Calculated properties

- Mg2Cd2Te3S (space group Pm): DFT-r2SCAN average electronic part of the relative permittivity 5.314, n_∞ (orientational average) 2.305
- ZrIr2Ga (space group I4/mmm): DFT-r2SCAN mean density of states in a window of roughly ±0.4 eV centred on E_F 0.241 states/eV per atom, frequency of the highest optical mode at Γ in the computed cell 274.0 cm^-1
- Sr2CuO3 (space group Immm), -1.2% biaxial strain in the (001) plane: DFT-r2SCAN min. optical phonon freq. at Γ (imag. as negative) 120.2 cm^-1
- Pt2NiCuAl2 intermetallic (space group #160), [1-100], [11-20] shear strain component = +2.25%: r²SCAN+rVV10 mean density of states in a window of roughly ±0.2 eV centred on E_F 0.466 states/eV per atom, strain energy 0.126 meV atom⁻¹, shear stress τ 0.093 GPa
- niobium mercury iodide NbHgI4 (space group #12): r²SCAN+D3(BJ) mean distance between the mercury site and the 6 closest atoms 3.467 Å
- Sn3SeTe2 (space group Immm): BLYP (remark: doubtful: it includes the strain energy of another functional's geometry) formation energy from the elements -0.24 eV per atom
- titanium platinum silicide TiPtSi (space group #62): DFT-r2SCAN (remark: without LO-TO splitting) highest Γ-point phonon frequency 450 cm^-1
- WNi2 intermetallic (space group #71): DFT-PBEsol cell volume per atom 12.0 Å³ per atom
- marcasite-type RuAs2, +3% axial strain in the [001] direction: PBEsol+DMFT largest local d moment surviving at long times in the paramagnet 0.048 μ_B, largest instantaneous d-shell magnetic moment 1.428 μ_B
- CdAl4As4S (space group #160), (0001) biaxial strain, ε = +1.5%: DFT-r2SCAN (remark: without LO-TO splitting) highest Γ-point phonon frequency 453 cm^-1
- lanthanum nickel platinum silicide La4NiPt3Si4 (space group #5), P = 0.5 GPa: DFT-r2SCAN longest Pt–X distance (X = first-shell neighbor) 2.482 Å, volume strain ε_V -0.457 %
- HgAl2Se2Te2 (space group #5): r²SCAN+rVV10 harmonic average of the effective mass of holes over crystal directions 0.337 mₑ